r²SCAN predicts that GaP3N6 (P-1) has a magnetization M of 0.00 μB/atom. HSE06+D3 predicts that rhombohedral Li2VTe2 (No. 166) has a magnetization M of 0.00 μB/atom. r²SCAN gives hexagonal Ta3Si2N6 (No. 194) a magnetization M of 0.00 μB/atom. r²SCAN predicts that rhombohedral Fe4CoAlSi4 (No. 160) (remark: the magnetic order is undecided) has a magnetization M of 0.00 μB/atom.